{"formula": "BeAg2GeS4", "sg": "I-42m, no. 121", "xc": "MS1", "me* [m_0]": 0.24}
{"formula": "Cs2CaGeCl6", "sg": "Fm-3m, no. 225", "xc": "PET-MAD-S 1.6 (machine-learned potential)", "bulk modulus [GPa]": 28}
{"formula": "Ti3Ru2In3", "sg": "P-62m, no. 189", "xc": "PET-MAD-S 1.6 (machine-learned potential)", "bulk modulus [GPa]": 126}
{"formula": "LiMgSeCl", "sg": "R3m, no. 160", "xc": "TASK", "remark": "doubtful", "harmonic average of the effective mass of holes over crystal directions [m_0]": 0.797}